## orthorhombic LGSe, (010) face, atoms: as cut, against: ZnSe
band alignment (HSE06, as a correction to r2SCAN) results
ΔEc relative to ZnSe (HSE06): 1.00 eV
HSE06 VBO for holes coming from ZnSe: -0.22 eV
minimum band offset relative to ZnSe (HSE06): -0.22 eV